Simulation summary

When a Zn atom (bonded to 4 O; 2.97 Å from the defect) at an O vacancy holding two H (charge +2; as one H on metal and a hydroxyl; the missing O was bonded to 2 In and 1 Ga; nearest metals Ga at 1.8 Å, In at 2.3 Å, In at 2.4 Å, Ga at 3.2 Å and In at 3.4 Å) in amorphous InGaZnO₄ with a low mass density of 5.24 g cm⁻³ is calculated with DFT-r2SCAN (remark: such values missed their lab check; a learned potential made the glass), the ⁶⁷Zn quadrupole coupling constant (C_Q) is 19.6 MHz and the electric field gradient asymmetry parameter is 0.63.